H_i near the interfaces of the ZrO2/SiO2/Si(001) stack, 0.7 Å into the amorphous SiO2 from interface 2, the first interface of SiO2 with ZrO2, bonded to 1 O at charge +1, bonded to 2 Zr at charge -1 by DFT (r2SCAN) (remark: one site in one model; shallow levels aren't counted; its depth differs with its charge) → energetically favored charge state with EF at the VBM of silicon 1 e, thermodynamically stable charge state for EF at the Si CBM -1 e